Simulation summary

formula & case & functional & shortest Mg-Ir distance [Å] & Bader charge of the Mg solute [e] & expansion normal to the boundary, relative to the clean one [Å] \\
\hline
Mg solutes at the symmetric Σ11 (113)[1-10] tilt boundary in fcc Ir & substituted for Ir, areal solute concentration 1.17 atoms/nm² & r2SCAN & 2.74 & 1.65 & 0.01 \\